DFT results

With r2SCAN+U, we obtain for Sr2LaFe3O9 [P-3m1] (remark: has imaginary modes; without LO-TO splitting) a highest Γ-point phonon frequency of 675 cm⁻¹.

With r2SCAN+rVV10, we obtain for Cu2HgSnTe2Se2 [C2] (remark: without LO-TO splitting) a highest Γ-point phonon frequency of 219 cm⁻¹.

With DFT (r2SCAN), we obtain for TbMoB4 [Pbam] (remark: without LO-TO splitting) a highest Γ-point phonon frequency of 865 cm⁻¹.

With DFT (r2SCAN), we obtain for YGaTeO6 [P-31c] (remark: without LO-TO splitting) a highest Γ-point phonon frequency of 751 cm⁻¹.